Simulation summary

formula  space group  system  experimental value  theory  remark  result
Cd6S5Te  R3  3 GPa  -  r2SCAN meta-GGA  -  volume 25.6 Å3/atom
Pd3Au2Ga2  C2/m  under uniaxial strain of -1% in the [001] direction  -  DFT (PBEsol)  doubtful: the cells may differ in a second way, such as a distortion that only some of them made, so their differences needn't come from the stated change  N(E) within ~0.2 eV of E_F 0.351 states/eV per atom; strain-induced change in total energy -0.856 meV/atom; axial stress under uniaxial loading (tensile positive) 0.770 GPa
Mg3Y2Lu2Co2  C2/m  C2/m configuration, 75% heteroatomic pairs  -  HISS  doubtful: it includes the strain energy of another functional's geometry  energy relative to the P2/m ordering -5.502 meV/atom
ordered Cd0.25Hg0.75S  R3m  -  -  DFT (PBEsol)  -  volume 25.3 Å3/atom
CaTl2Bi2  Cmcm  -  -  r2SCAN meta-GGA  doubtful: it relaxed to a cell whose proportions differ from the given one's by over 8%  volume 31.8 Å3/atom
SrSn3Ti4O12  Amm2  -1.5% uniaxial strain along [010], other dimensions held  -  M06-SX  -  theoretical lowest direct band-gap energy E_dir 2.775 eV
Cd2PtSn  Cmc21  +1% uniaxial strain along [001], other dimensions held  -  r2SCAN meta-GGA  -  N(E) within ~0.2 eV of E_F 0.330 states/eV per atom; strain-induced change in total energy 0.634 meV/atom; axial stress under uniaxial loading (tensile positive) 1.269 GPa
IrB2  Pmmn  15 GPa  -  r2SCAN meta-GGA  -  power reflection coefficient at 589 nm 56.50 %; 589 nm refractive index 2.496; absorption index k at 589 nm 3.276; 193 nm refractive index 2.234; absorption index k at 193 nm 1.723
B2S2O9  C2  biaxially strained by +1% in the (001) plane  -  HSE06+D3  -  volume 11.0 Å3/atom
CoNiPt2  P-1  -  -  HSE06 hybrid DFT  -  theoretical electronic band gap 0.00 eV
NaInBi  P1  -  -  PET-OMAD-S (machine-learned potential)  -  shear modulus (VRH average) 8.17 GPa; isotropic Young's modulus in the Voigt–Reuss–Hill (VRH) scheme 21.58 GPa; isotropic Poisson ratio (VRH) 0.321; polycrystalline P-wave velocity 2.248 km/s; transverse sound velocity v_t of the polycrystalline aggregate 1.155 km/s; Debye temperature from elastic wave velocities 122.2 K
InAl2As3  Imm2  -  -  DFT (PBEsol)  without LO-TO splitting  highest Γ-point phonon frequency 351 cm⁻¹
PbLa2O4  Cmcm  -  -  DFT (PBEsol)  -  theoretical lowest direct band-gap energy E_dir 2.962 eV
LaFI2  R3m  -  -  vdW-DF-cx  doubtful  average electron effective mass 2.23 mₑ
chalcopyrite AgAlS2  I-42d  -  band gap 3.13 eV (chalcopyrite)  HSE06 hybrid DFT  -  theoretical lowest direct band-gap energy E_dir 3.184 eV
B4Al3Sb4As3  Imm2  -  -  PET-OMat-S (machine-learned potential)  -  volume 20.7 Å3/atom